DFT results

crystal & space group & theory & remark & heat of formation [eV per atom] \\
\hline
In3P2As & Imm2 & r2SCAN+SOC & doubtful: it includes the strain energy of another functional's geometry & -0.4 \\
monoclinic Cu$_5$In & C2/m, #12 & DFT (PBEsol) & - & 0.0 \\
tetragonal Mg$_2$Ti$_3$Ag & P4/mmm, #123 & PET-OMat-S (machine-learned potential) & - & 0.2 \\
orthorhombic Ti$_2$W & Cmcm, #63 & r2SCAN+SOC & - & 0.1 \\
rhombohedral ZrCdNAs & R$\bar{3}$m, #166 & PET-OMat-S (machine-learned potential) & - & -0.7 \\
rhombohedral Ag$_2$PbSnCl$_6$ & R3, #146 & PET-MAD-S 1.6 (machine-learned potential) & - & -1.0 \\
ZrCuSi2 & P4/nmm & r2SCAN+rVV10 & - & -0.6 \\
orthorhombic IrCuIn$_2$ & Pmmm, #47 & BLYP & doubtful: it includes the strain energy of another functional's geometry & 0.2 \\
Ca2RhGaN & P4/mmm & r2SCAN meta-GGA & - & -0.6 \\
tetragonal TiZrIn & I4mm, #107 & DFT (PBEsol) & - & -0.2 \\
monoclinic La$_2$AlNiO$_6$ & C2/m, #12 & HSE06 hybrid DFT & - & -2.9 \\
monoclinic CoAsS$_4$ & C2/m, #12 & MS-PBEl & doubtful: it includes the strain energy of another functional's geometry & -0.2 \\